the gas-phase oxidative addition Ru(tmm)(CO)2 + NH3 → RuH(NH2)(tmm)(CO)2, tmm: trimethylenemethane
functional: r²SCAN-D4//ωB97X-D3(BJ)
remark: the same calculation in ωB97M-V missed its lab check on transition metals' reaction enthalpies; a species has a lower, rearranged form
298 K reaction enthalpy: 70.6 kJ/mol

H⁻ + Si(CF3) dissociation channel of isolated SiH(CF3)⁻
functional: ωB97M-V//ωB97X-D3(BJ)
remark: not checked against measurements
reaction energy for dissociation at 0 K: 4.19 eV

abstraction reaction SiH3CH3 + OH → SiH3CH2 + H2O in the gas phase
functional: ωB97M-V//ωB97X-D3(BJ)
quantum tunnelling correction factor at 100 °C from the Eckart model for the highest transition state: 1.5
quantum tunnelling correction factor at 200 °C from the Eckart model for the highest transition state: 1.3
quantum tunnelling correction factor at 300 °C from the Eckart model for the highest transition state: 1.2
quantum tunnelling correction factor at 400 °C from the Eckart model for the highest transition state: 1.2

second intermediate in the aqueous cleavage of the Si-Ge bond of SiHF2-GeH3 (a cluster model of SiGe) by F⁻, 3 further explicit waters, etchant at 1 mol/L, associative path; at this point: adduct
functional: ωB97M-V/SMD//B3LYP-D4
Si(central)–Ge(leaving) Wiberg index: 0.79
intrinsic atomic orbital partial charge on the central silicon atom: 1.44 e
IAO charge q(Ge) of the leaving atom: 0.02 e
bond order (Wiberg) of the new Si–O linkage: 0.31

rutile TiO2 with 1 Al for Ti and 1 V for Ti in 8 formula units, lowest arrangement found, stress-free, space group P1, the ideal rutile cell's axes a ≤ b
functional: PBEsol
remark: not checked against measurements; the cell is polar, so this may be a frozen ferroelectric's response; undoped rutile TiO2 comes out much too soft; includes local shifts around the defects
ionic polarization calculated from formal charges: 12.2 μC/cm2

O interstitial in amorphous In-Ga-Zn-O (In:Ga:Zn = 4:1:1), site whose q = 0 optimized structure is a peroxide, cation distances 2.12 and 2.29 Å (both In) for one O, 2.07 Å (Ga), 2.17 Å (In) and 2.49 Å (In) for the other
functional: HSE06 (relaxed in HSE06)
remark: a learned potential made the glass; not checked against measurements, and a related check on crystals missed; the RPA puts such levels lower in energy; one site in one model; includes a lasting rearrangement of the glass
(0/−2) transition level below the conduction band: 0.85 eV

hydroxylated monoclinic HfO2 (-111) facet with 2.3 terminal OH and 2.3 μ-OH groups per nm², N atom (bonded to 2 H and C, and to Hf of the surface; donating an H bond to O) of intact adsorbed aniline, at a coverage of 0.76/nm²
functional: PBEsol ΔSCF on r²SCAN+rVV10 geometries
remark: not checked against measurements
N 1s binding energy shift relative to N bonded to 2 H and C in gas-phase aniline: -0.52 eV

gas-phase dissociation SiMe2I2 → SiMeI2 + CH3
functional: CCSD(T)//ωB97X-D3(BJ)
remark: not checked against measurements
dissociation energy at 0 K: 3.77 eV

the Σ5 (110)/(7-10)[001] asymmetric tilt grain boundary in rock-salt TiN
functional: r2SCAN
remark: not checked against measurements
ideal brittle fracture energy of the perfect lattice on the GB planes: 4.69 J m-2

gas-phase reaction Sb(OSiMe3)3 → Sb(OSiMe3)2 + OSiMe3
functional: a collision-limit estimate on ωB97M-V//PBE0-D3(BJ)
remark: not checked against measurements
upper-bound log10 k(p→∞) at 200 °C, with k in s⁻¹: -23.1
upper-bound log10 k(p→∞) at 300 °C, with k in s⁻¹: -15.4
upper-bound log10 k(p→∞) at 400 °C, with k in s⁻¹: -10.0

H_i point defect near the interface of a-SiO2 on a-InGaZnO4, depth of 0.9 Å in amorphous InGaZnO4 from interface 1, 1 O neighbor(s) in charge state +1, 2 Ga neighbor(s) in charge state -1
functional: HSE06
remark: one site in one model; one charge is only metastable; this method missed its lab check; includes rebonding
vertical transition level relative to the a-InGaZnO4 valence band maximum, q = 0 → +1: -0.16 eV
reorganization energy in the final charge state, q = 0 → +1: 6.03 eV
ΔQ (+1/0): 16.0 amu^½ Å

diamond cubic Si, vacancy, lowest-energy structure taken separately for each charge
functional: r2SCAN
remark: the spin is unsure
Ω_rel at q = 0: -20.3 Å3
biaxial strain coefficient of the defect formation energy ((001) plane, tensile positive), lowest value over all orientations, charge state 0: 44 meV/%
maximum dE_f/dε over defect orientations for biaxial tensile strain in the (001) plane, charge state 0: 378 meV/%
strain sensitivity of the defect formation energy under [110] uniaxial tensile stress, signed minimum over orientations (q = 0): 21 meV/%
rate of change of the formation energy with uniaxial-stress tensile strain along [110], q = 0, highest value over orientations: 177 meV/%

polar orthorhombic (Pca21) ZrO2 with Ga on 3.12% of the cation sites and F on 1.56% of the anion sites, stress-free, one quasi-random Zr31GaO63F cell, single domain, axis 1 the long one and 3 along the polarization as counted from fluorite
functional: HSE06
remark: not checked against measurements
C44: 84 GPa
C55: 74 GPa
C66: 114 GPa

insertion reaction NiCl2 + SiH2 → Ni(SiH2Cl)Cl in the gas phase
functional: r²SCAN-D4 on a saddle from the learned potential OrbMol-v2
remark: not checked against measurements; DFT didn't confirm this saddle
relative electronic energy ΔE of the singlet TS (separated reactants as zero): 51.9 kJ/mol

gaseous Te(CF3)Cl, name: chloro(trifluoromethyl)tellurium
functional: ωB97X-D3(BJ)
zero-point vibrational energy (ZPVE): 0.411 eV
lowest vibrational frequency in the harmonic approximation: 42 1/cm
maximum harmonic vibrational wavenumber: 1191 1/cm

bare cubic TaN(100), distorted, reaction BuPO3H2 → O2P(OH)Bu* + H* (by O-H scission, on the surface's metal atoms; BuPO3H2 = butylphosphonic acid), 1.54 nm² supercell, gas pressure 10 Pa
functional: transition-state theory on r²SCAN+rVV10
remark: this method missed its lab check on sticking probabilities; a structure isn't fully relaxed; its electronic state is in doubt; the adsorbed molecule has all but reacted; the ideal slab's distortion is peculiar to this cell; with estimated vibrations
log10(r_net / s⁻¹) per site at 150 °C, competing reactions neglected: 3.4
log10(r_net / s⁻¹) per site at 250 °C, competing reactions neglected: 4.3
log10(r_net / s⁻¹) per site at 350 °C, competing reactions neglected: 4.3
log10(r_net / s⁻¹) per site at 450 °C, competing reactions neglected: 4.2